Computed values

formula & space group & system & expt. & theory & remark & result \\
\hline
14H-carborundum & - & -1.6% biaxial strain in the (0001) plane & unstrained SiC (4H, P63mc): hole mass = 1 m_e (density-of-states) & PBEsol & - & directionally averaged hole effective mass (harmonic mean) 0.751 m₀; average in-plane stress (σ$_{xx}$ + σ$_{yy}$)/2 (tensile > 0) -10.18 GPa \\
GaB$_{3}$P$_{4}$ & P$\bar{4}$3m, #215 & - & - & PBE & - & directionally averaged hole effective mass (harmonic mean) 0.246 m₀; arithmetic mean of the Voigt and Reuss shear moduli 110.5 GPa; aggregate Young's modulus Y (VRH) 258.8 GPa; C$_{11}$ 251.8 GPa; C$_{12}$ 70.69 GPa \\
Zn$_{3}$SiO$_{5}$ & P4/nmm, #129 & - & - & PBE & doubtful & directionally averaged hole effective mass (harmonic mean) 1.470 m₀ \\
In$_{2}$YAlN$_{4}$ & P1, #1 & - & - & LDA & doubtful & directionally averaged hole effective mass (harmonic mean) 1.592 m₀ \\
WMoS$_{3}$Se & P3m1, #156 & -2% biaxial strain in the (0001) plane & - & PBE+D3(BJ) & - & directionally averaged hole effective mass (harmonic mean) 0.874 m₀; strain energy 13.37 meV per atom; average in-plane stress (σ$_{xx}$ + σ$_{yy}$)/2 (tensile > 0) -5.971 GPa \\
Cs2SiSe3 & C2/m & +5.4% shear strain between [001] and [010] & - & PBEsol & - & directionally averaged hole effective mass (harmonic mean) 1.472 m₀; strain energy 1.395 meV per atom; shear stress 0.229 GPa \\
GeSi$_{13}$ & R3m, #160 & - & - & PBE & - & directionally averaged hole effective mass (harmonic mean) 0.222 m₀ \\
Al$_{4}$PSb$_{3}$ & Pmm2, #25 & +2% biaxial strain in the (001) plane, other dimensions held & - & revPBE+D3 & doubtful & directionally averaged hole effective mass (harmonic mean) 0.361 m₀ \\
wolframite-type magnesium tungsten oxide & - & -3% biaxial strain in the (010) plane & - & PBEsol & doubtful & directionally averaged hole effective mass (harmonic mean) 1.407 m₀ \\
SnSi$_{7}$C$_{8}$ & P3m1, #156 & +4.5% shear strain between [11-20] and [0001] & - & PBE & - & directionally averaged hole effective mass (harmonic mean) 0.649 m₀; strain energy 9.344 meV per atom; shear stress 5.928 GPa \\
GaAlBN$_{3}$ & P3m1, #156 & at 5 GPa & - & mBJ & doubtful & directionally averaged hole effective mass (harmonic mean) 0.668 m₀ \\
MgSnO$_{2}$ & P4mm, #99 & at 2 GPa & - & PBEsol+D3 & - & directionally averaged hole effective mass (harmonic mean) 0.602 m₀ \\
SnPF & P3m1 & - & - & PBE+D3(BJ) & - & directionally averaged hole effective mass (harmonic mean) 0.312 m₀ \\
ScIn$_{2}$AlO$_{6}$ & Cm, #8 & - & - & LDA & doubtful & directionally averaged hole effective mass (harmonic mean) 3.224 m₀ \\
YTaO4 & C2/m & - & - & PBEsol & doubtful & directionally averaged hole effective mass (harmonic mean) 7.779 m₀ \\
LuIn2GaO6 & R3 & - & - & vdW-DF2 & doubtful & directionally averaged hole effective mass (harmonic mean) 2.432 m₀ \\
CaSrTi$_{2}$O$_{6}$ & Amm2, #38 & -3% biaxial strain in the (001) plane & - & PBEsol & - & directionally averaged hole effective mass (harmonic mean) 1.289 m₀; strain energy 24.82 meV per atom; average in-plane stress (σ$_{xx}$ + σ$_{yy}$)/2 (tensile > 0) -11.76 GPa \\
Mo$_{2}$SSe$_{3}$ & - & two-dimensional crystal & - & PBE & - & directionally averaged hole effective mass (harmonic mean) 0.640 m₀ \\
WMo3Te8 & Imm2 & -3.6% biaxial strain in the (001) plane & - & optB88-vdW & - & directionally averaged hole effective mass (harmonic mean) 0.669 m₀ \\
yttrium monoaluminate & R32, #155 & -1% uniaxial strain along [0001] & - & SCAN & doubtful & directionally averaged hole effective mass (harmonic mean) 1.713 m₀ \\
ScLuGa$_{2}$O$_{6}$ & P$\bar{3}$m1, #164 & on the lattice of ScLuAl2O6 & - & WC & - & directionally averaged hole effective mass (harmonic mean) 1.136 m₀ \\
RbLiTa$_{2}$O$_{6}$ & Pmm2, #25 & - & - & PBE & doubtful & directionally averaged hole effective mass (harmonic mean) 1.741 m₀ \\
MgZn$_{6}$Se$_{7}$ & R3m, #160 & -0.8% biaxial strain in the (0001) plane & - & PBE & - & directionally averaged hole effective mass (harmonic mean) 0.270 m₀; strain energy 1.250 meV per atom; average in-plane stress (σ$_{xx}$ + σ$_{yy}$)/2 (tensile > 0) -0.923 GPa \\
In$_{2}$ScAlN$_{4}$ & R3m, #160 & - & - & PBE & doubtful & directionally averaged hole effective mass (harmonic mean) 0.602 m₀ \\